## NbMnSi [P-62m]
r²SCAN results
maximum atomic magnetic moment μ_max: 2.82 μ_B
J_s: 0.00 T
magnitude of the spin polarization at the Fermi level: 0.00 %
min(E_non-FM) − E_FM: -80 meV per magnetic atom

## V11MnGa6N6 [P31m]
r²SCAN results
maximum atomic magnetic moment μ_max: 3.15 μ_B
J_s: 0.00 T
magnitude of the spin polarization at the Fermi level: 0.00 %
min(E_non-FM) − E_FM: -6 meV per magnetic atom

## CoNi2Zn [I4/mmm]
r²SCAN results
maximum atomic magnetic moment μ_max: 1.99 μ_B
J_s: 0.73 T
magnitude of the spin polarization at the Fermi level: 73 %
min(E_non-FM) − E_FM: 42 meV per magnetic atom

## Ba2BiCoO5 [Pbcm]
r2SCAN+U results
maximum atomic magnetic moment μ_max: 2.74 μ_B
J_s: 0.00 T
min(E_non-FM) − E_FM: -11 meV per magnetic atom